First-principles data

Mo3Rh2Ni [P-6m2] / LDA / density of states N(E) averaged over approximately EF ± 0.2 eV: 0.912 states/eV per atom
InGa2Sb3 [Cmc21] / HSE06 / calculated energy band gap: 0.49 eV